Task: estimate the r2SCAN result for Sr<sub>2</sub>Pt<sub>3</sub>ZnAs<sub>4</sub> [P-4m2].
Answer: average Bader volume per Sr atom 18.0 Å^3, average Bader volume per Pt atom 23.4 Å^3, average Bader volume per Zn atom 14.9 Å^3 and average Bader volume per As atom 20.0 Å^3

Task: estimate the r²SCAN+rVV10 result for C<sub>11</sub>H<sub>7</sub>N [P2<sub>1</sub>].
Answer: average Bader volume per C atom 10.5 Å^3, average Bader volume per H atom 6.3 Å^3 and average Bader volume per N atom 23.7 Å^3

Q: What does r²SCAN+rVV10 give for Au3TiTe4 [P-43m]?
A: The average Bader volume per Au atom is 26.9 Å^3, the average Bader volume per Ti atom is 11.6 Å^3 and the average Bader volume per Te atom is 34.7 Å^3.

Q: What does r2SCAN give for ThRu<sub>2</sub>B<sub>2</sub> [Fddd]?
A: The average Bader volume per Th atom is 21.3 Å^3, the average Bader volume per Ru atom is 17.0 Å^3 and the average Bader volume per B atom is 9.5 Å^3.